Calculated properties

Sn3P4 (space group #12); DFT (r2SCAN); total DOS at the Fermi energy calculated with SOC 0.27 per eV per atom
Sc8BiSb5 (space group I-4); DFT (r2SCAN); total DOS at the Fermi energy calculated with SOC 0.34 per eV per atom
NiBi2TeO8 (space group #65); r²SCAN+U; total DOS at the Fermi energy calculated with SOC 0.20 per eV per atom
Ga2Pt2YCa (space group #164); DFT (r2SCAN); total DOS at the Fermi energy calculated with SOC 0.50 per eV per atom
Y6Sb3As2Se (space group #12); r²SCAN+rVV10; total DOS at the Fermi energy calculated with SOC 0.18 per eV per atom
ZnPt14V (space group #123); DFT (r2SCAN); total DOS at the Fermi energy calculated with SOC 1.10 per eV per atom; cohesive energy including spin-orbit coupling 5.11 eV per atom
AlCuPt2 (space group #123); DFT (r2SCAN); total DOS at the Fermi energy calculated with SOC 0.19 per eV per atom; cohesive energy including spin-orbit coupling 5.17 eV per atom
Al4Au3Sr2Ge (space group #115); DFT (r2SCAN); total DOS at the Fermi energy calculated with SOC 0.40 per eV per atom
HfAsH (space group #187); DFT (r2SCAN); total DOS at the Fermi energy calculated with SOC 0.001 per eV per atom
La4SiTeS2 (space group #10); r²SCAN+rVV10; total DOS at the Fermi energy calculated with SOC 0.38 per eV per atom
IrCa2 (space group #12); DFT (r2SCAN); total DOS at the Fermi energy calculated with SOC 0.28 per eV per atom; cohesive energy including spin-orbit coupling 3.82 eV per atom
Zn8Pt2Mn (space group #71); DFT (r2SCAN); total DOS at the Fermi energy calculated with SOC 0.27 per eV per atom; cohesive energy including spin-orbit coupling 2.61 eV per atom